Simulation summary

crystal & symmetry & case & method & result & experimental value \\
\hline
LiTiSn$_{2}$O$_{6}$ & #87 & - & DFT-PBEsol & density of states within about 0.2 eV of the Fermi energy 0.247 states/eV per atom & - \\
Ta$_{2}$W$_{3}$ & #166 & uniaxial strain ∥ [0001]: -3% & DFT-PBEsol & density of states within about 0.2 eV of the Fermi energy 0.507 states/eV per atom; E(ε) − E(0) 15.78 meV/atom; uniaxial tensile stress (negative in compression) -10.29 GPa & - \\
Mg$_{2}$ZnAl & #194 & - & DFT-r2SCAN & density of states within about 0.2 eV of the Fermi energy 0.300 states/eV per atom & - \\
Hg$_{3}$PbTe$_{4}$ & #221 & - & DFT-r2SCAN & density of states within about 0.2 eV of the Fermi energy 0.506 states/eV per atom & - \\
Ta$_{3}$Nb & #63 & +3.38% shear deformation between [001] and [100] & mBEEF & density of states within about 0.2 eV of the Fermi energy 1.353 states/eV per atom & - \\
Ca$_{2}$Fe$_{2}$Pb$_{2}$C & #12 & under biaxial strain of -1.5% in the (001) plane & DFT-PBEsol & density of states within about 0.2 eV of the Fermi energy 0.555 states/eV per atom; E(ε) − E(0) 2.723 meV/atom; mean in-plane stress (negative in compression) -1.397 GPa & - \\
CaMgPd$_{2}$Si$_{2}$ & #164 & - & PBEsol+SOC & density of states within about 0.2 eV of the Fermi energy 0.418 states/eV per atom & - \\
Ir$_{3}$P$_{2}$ & #115 & - & DFT-r2SCAN & density of states within about 0.2 eV of the Fermi energy 0.597 states/eV per atom & - \\
L12 CoPt$_{3}$ & - & uniaxial strain ∥ [001]: +0.5% & DFT-r2SCAN & density of states within about 0.2 eV of the Fermi energy 0.801 states/eV per atom; avg. Fermi velocity v$_{F}$ 4.217 10⁵ m/s; DOS spin polarization near E$_{F}$ -16.95 %; largest single-site spin moment (m$_{max}$) 2.207 μB & unstrained CoPt3 (L1_2 ordered, Pm-3m): ordered moment = 1.64 μB (for Co, bulk, chemically ordered, polarized neutron scattering) \\
PdCo$_{4}$ & #87 & - & DFT-r2SCAN & density of states within about 0.2 eV of the Fermi energy 0.886 states/eV per atom; DOS spin polarization near E$_{F}$ -71.21 %; largest single-site spin moment (m$_{max}$) 1.919 μB & - \\
gold & #225 & uniaxial strain ∥ [110]: -1.2% & DFT-r2SCAN & density of states within about 0.2 eV of the Fermi energy 0.271 states/eV per atom; avg. Fermi velocity v$_{F}$ 14.24 10⁵ m/s & - \\
molybdenum diphosphide & #36 & at p = 9 GPa & BEEF-vdW & density of states within about 0.2 eV of the Fermi energy 0.165 states/eV per atom & - \\
vacancy-ordered double perovskite Rb$_{2}$MoBr$_{6}$ & - & - & DFT-PBEsol & density of states within about 0.2 eV of the Fermi energy 0.574 states/eV per atom; DOS spin polarization near E$_{F}$ 100 %; largest single-site spin moment (m$_{max}$) 1.391 μB & - \\
MnAl$_{6}$Pb$_{2}$ & #189 & - & DFT-HSE06 & density of states within about 0.2 eV of the Fermi energy 0.315 states/eV per atom; DOS spin polarization near E$_{F}$ -10.11 %; largest single-site spin moment (m$_{max}$) 2.975 μB & - \\
TaPt6Sn & P4/mmm & - & LAK & density of states within about 0.2 eV of the Fermi energy 0.458 states/eV per atom & - \\
Ti2HfMoC4 & C2/m & - & r2SCAN+D3(BJ) & density of states within about 0.2 eV of the Fermi energy 0.315 states/eV per atom & - \\